{"compound": "CHCCHCHCO on the (100) surface of iridium", "method": "rev-vdW-DF2", "shortest bond from adsorbate C to surface Ir [Å]": 2.03, "C-H bond length within the adsorbate [Å]": 1.10, "longest C-C bond length within the adsorbate [Å]": 1.52, "C-O bond length within the adsorbate [Å]": 1.20}
{"compound": "θ-Al2O3", "space_group": "C2/m", "system": "Si on Al's site next to interstitial H, charge 0, C1 symmetry, atom: the defect's Si, with 1 H and 4 O as neighbours", "method": "r2SCAN", "single-atom (Einstein) wavenumber (stiffest axis, with all other atoms held) [cm-1]": 632, "single-atom (Einstein) wavenumber (middle axis, with all other atoms held) [cm-1]": 592, "single-atom (Einstein) wavenumber (softest axis, with all other atoms held) [cm-1]": 561}